Calculations on the reaction W-O + H2 → W-H + H-O of one molecule with one W-O bond in WO3 (amorphous) (at the TS for cleavage of one typical W–O bond (length 2.02 Å, W–O–W angle 170°, W center bound to 5 O, departing O to 2 W)) with r2SCAN+rVV10 (remark: a learned potential made the glass; its cells are open ones, with large voids; reducing the cations instead may be far more favourable; the attacked bond doesn't fully break) yield a W–O distance for the scissile bond (attacked to departing atom) of 2.45 Å, a distance of the molecule's attacking hydrogen atom from the attacked tungsten atom of 1.84 Å, a distance between the molecule's attacking and transferred hydrogen atoms of 1.54 Å and a distance between the leaving-group oxygen and the transferring hydrogen of 1.00 Å.